Computed values

near-interface V_O, amorphous HfO2 on 1L WSe2, 6.3 Å into the amorphous HfO2 from interface 2, at a site bonded to 3 Hf by HISS (remark: one site in one model; one charge is only metastable; the defect moves or rebonds away from this site; not converged with the cell's size; a lower structure may be missing; the same calculation in HSE06 missed its lab check) → ε(+2/+1) − E_VBM (monolayer WSe2) 4.20 eV